Compound & Case & Functional & Remark & Segregation energy from a substitutional site in bulk TiSi2 (negative if bound) [eV] \\
\hline
Mg substitution for Si at the (011) TB of C54 TiSi$_{2}$ & on the Si site 2.0 Å from the boundary plane, 1 solute atom per 1.13 nm², a < b < c setting & DFT-r2SCAN & not checked against measurements & 0.02 \\